Computed values

Crystal  Symmetry  Case  Theory  Remark  Result
monoclinic HfO2  P21/c  Sc on Hf's site next to Sc on Hf's site, charge 0, atom: O with 1 O at 1.49 Å, 1 Sc at 2.10 Å and 1 Hf at 2.23 Å, 2.1 Å from the defect  r²SCAN  -  net Bader charge on O in the ground state -0.71 e; shift in the QTAIM atomic charge of O from its value in the defect-free crystal 0.58 e
Cl-terminated Si(100)-(2×1) (one Cl per dimer atom)  -  etch step ClF(g) → Cl (on the site's neighbour Si and a further Si) + F (on the site's own Si), with the surface's Si-Si parted, and Si-Cl formed (the first reaction of ClF near the Si-Si dimer bond of (*Si)2(*SiCl)SiCl), 1.18 nm² cell  HSE06-D3(BJ)//r2SCAN+rVV10  a ligand bridges two atoms, which the equation doesn't show; its k-points omit Γ, so the gap may be too wide  calculated electronic band gap of the product-adsorbed thin slab, with surface states included 1.95 eV
C  Fd-3m  Ge on C's site next to Mg on C's site, net spin 1 μB at charge -1 and 0 μB at charge -2  HISS  it has rearranged away from the named sites; the pair isn't bound at some charges; this method missed its lab check  (2-/-) double acceptor level above the valence band 5.33 eV; (2-/-) double acceptor level below the conduction band 0.69 eV
reaction 1/2 [ScBr3]2(g) + 5/4 Si2H6(g) → ScSi(s) + 3/2 SiBr2(g) + 15/4 H2(g)  -  -  optB88-vdW//rev-vdW-DF2  this method missed its lab check, putting depositions too far uphill  E_elec(products) − E_elec(reactants) 3.18 eV; ΔG_rxn (200 °C, each gas at 1 bar) 1.05 eV; ΔG_rxn (300 °C, each gas at 1 bar) 0.66 eV; ΔG_rxn (400 °C, each gas at 1 bar) 0.26 eV
2H-AlN  -  nearest-neighbor Y_Al–N_i pair, charge -1  r²SCAN  -  Bader charge of one N atom 3.0 Å from the defect center -2.30 e; mean QTAIM charge q(N) of 2 atoms 3.1 Å from the centre of the defect -2.39 e; Bader charge of one N atom 3.5 Å from the defect center -2.39 e; Bader charge of one Al atom 3.5 Å from the defect center 2.40 e; Bader charge of one Al atom 3.8 Å from the defect center 2.39 e; mean QTAIM charge q(N) of 3 atoms 3.9 Å from the centre of the defect -2.40 e
the reaction HCOOH* → CHOH* + O* on Ru(10-15) precovered with 1.8 acac per nm²  -  1.69 nm² cell, acac: acetylacetonate  r2SCAN+rVV10//rev-vdW-DF2  the same calculation in rev-vdW-DF2 missed its lab check on clean surfaces' barriers; the barrier may be far too high, as the path may not begin at the reactant's lowest pose; the barrier may be too low, as DFT didn't follow the whole path; the clean surface was searched harder than the layer; the clean surface's value is doubtful; the clean surface's cell may differ in width  change in transition-state energy from the clean surface, with both energies relative to the gas -0.27 eV
4H-SiC(0001), with one H on each top Si atom  -  recoil ejection of SiH from the surface, kick 50° from the outward normal at a random open azimuth to the group SiH as a whole, which has 3 Si-C bonds to the surface and whose Si lies 1.49 Å below the highest atom, 0.98 nm² cell at 0 K  r2SCAN molecular dynamics  not checked against measurements  estimated asymptotic outward kinetic energy of SiH for an initial recoil energy of 14.91 eV 0.01 eV; estimated asymptotic outward kinetic energy of SiH2 for an initial recoil energy of 22.82 eV 4.38 eV
H-decorated V_Si near the Si3N4/Si(001) interface  -  3.8 Å into the Si from interface 1  HSE  one site in one model; a broken-symmetry spin state; this method missed its lab check  Fermi energy relative to the Si VBM at which charge states 0 and -1 are equally stable 0.84 eV; Fermi energy relative to the Si VBM at which charge states -1 and -2 are equally stable 1.09 eV
a free-standing (010) film of 6 cation layers cut from antipolar orthorhombic (Pbca) ZrO2  -  indexed on a 10.1 × 5.3 × 5.1 Å cell, bare  r2SCAN on r2SCAN+rVV10 geometries  not checked against measurements; it may have no barrier to the lower form; only metastable  surface energy (mean of both faces) 1.72 J m-2; relative energy with the bulk monoclinic (P21/c) phase set to zero 497.8 meV per cation; absolute electrostatic potential energy difference between the vacuum regions on either side of the slab 0.00 eV
α-cristobalite SiO2(101) with 4.9 OCH3 per nm²  -  S atom (in C2H5S; bonded to C, and to C of the surface; accepting an H bond from O) of reacted EtSH (split into C3H8S (with CH3 from the slab, with no bond to the surface) and H (on O)), coverage 0.61 per nm²  HSE06 ΔSCF on r2SCAN+rVV10 geometries  not checked against measurements; other products may be lower  S 2p3/2 CLS (ref. S bonded to H and C in EtSH gas) -1.06 eV
SiO2 on 4H-SiC(1-100)  -  Si dangling bond (backed by three C) (charge +1; 0.6 Å into the 4H-SiC from the interface; nearest its centre are Si at 0.0 Å, C at 1.8 Å and C at 1.8 Å) in a stack  PBEsol on HSE06 geometries  atoms' shifts narrowly missed their lab check; one small model of the interface  initial-state Si 2p binding energy shift due to the defect, for a single atom 3.2 Å from the defect centre 0.71 eV; change in C 1s binding energy on introducing the defect (initial-state model, 3-atom average at 3.3 Å from the defect centre) 0.55 eV; initial-state O 1s binding energy shift due to the defect, for a single atom 3.5 Å from the defect centre 0.52 eV
the aqueous cleavage of the Si-N bond of Si(OH)F2-NHSiH3 (a cluster model of silicon nitride) by HO2⁻ (keeping its O-O bond)  -  3 further explicit waters, etchant at 1 mol/L, associative path  PBE0-D3(BJ)/SMD//B3LYP-D4  this method missed its lab check  G(product complex) − G(separated reactants) at 25 °C -52.4 kJ/mol
CH3CHCHC* → CH3CCHC* + H* on the Al-terminated Ni2Al3(10-11) surface  -  -  r2SCAN+rVV10//rev-vdW-DF2  not checked against measurements  ΔrE for separately adsorbed species -0.06 eV
Ge/Os(0001) (single adatom)  -  -  transition-state theory on RPBE with r2SCAN+rVV10's prefactor  the same calculation in r2SCAN+rVV10 missed its lab check on barriers  rate constant k_hop(25 °C) per path, easiest direction 5.6e+08 s⁻¹; rate constant k_hop(100 °C) per path, easiest direction 3.2e+09 s⁻¹; rate constant k_hop(250 °C) per path, easiest direction 2.3e+10 s⁻¹; rate constant k_hop(400 °C) per path, easiest direction 6.7e+10 s⁻¹
a regular Si-Si bond with added H and Cl near the interface of SiO2 on Si0.75Ge0.25(001) strained to Si  -  1.6 Å into the Si0.75Ge0.25 from interface 1  HISS  one site in one model; not checked against measurements  passivation reaction energy (negative = exothermic) with H2 and Cl2 molecules as reservoirs, EF at mid-gap of Si0.75Ge0.25 -0.27 eV; passivation reaction energy (negative if exothermic) from HCl (Fermi level at mid-gap of Si0.75Ge0.25) 0.74 eV
amorphous In-Zn oxide (In:Zn = 1:2)  -  O atom (bonded to 1 In and 3 Zn; 3.80 Å from the defect) at interstitial H (charge +1; as a hydroxyl; nearest metals Zn at 2.4 Å, Zn at 2.5 Å, In at 2.7 Å, In at 2.7 Å and Zn at 3.0 Å)  r²SCAN  not checked against measurements; a learned potential made the glass; without the cell's charged background, about 0.2 eV higher per unit of positive charge; with the core hole its sign may differ  initial-state chemical shift of the O 1s binding energy from its mean in the defect-free film 0.06 eV; ΔEB(O 1s, initial state) with respect to the same site in the defect-free cell 0.11 eV